Calculated properties

In experiments on Mg2SiO4 (olivine, Pnma), the formation enthalpy is -2175.7 kJ/mol, or -3.2214 eV/atom (298.15 K). DFT (r2SCAN) gives Mg2SiO4 (magnesium orthosilicate) in I4/mmm a formation energy of -2.74 eV per atom.

DFT (LDA) gives PtW3S6Se2 in C2/m (remark: doubtful: it includes the strain energy of another functional's geometry) a formation energy of -0.60 eV per atom.

SevenNet-l3i5 (machine-learned potential) predicts that Zn2Rh4TiGe in I4mm has a formation energy of -0.65 eV per atom.

r²SCAN+rVV10 predicts that FeSc4SeS2 in P2/m has a formation energy of -1.44 eV per atom.